When an inhibitor layer of bis(dimethylamino)dimethylsilane (bound by SiMe2(NMe2)2 + H* → SiC4H12N* + C2H7N) on β-Si3N4(0001) with 6.0 OH and 6.0 NH per nm² (1.50 nm² cell) is calculated with HSE06-D3(BJ)//r2SCAN+rVV10 (remark: r2SCAN+rVV10 missed its lab check on layers' densities and losses; the slab has a lower form), the reaction energy per newly adsorbed molecule as the surface density rises from 0 to 0.7 molecules/nm² is -1.25 eV, the reaction energy per newly adsorbed molecule as the surface density rises from 0.7 to 1.3 molecules/nm² is -1.19 eV, the reaction energy per newly adsorbed molecule as the surface density rises from 1.3 to 2 molecules/nm² is -1.23 eV and the reaction energy per newly adsorbed molecule as the surface density rises from 2 to 2.7 molecules/nm² is 0.17 eV.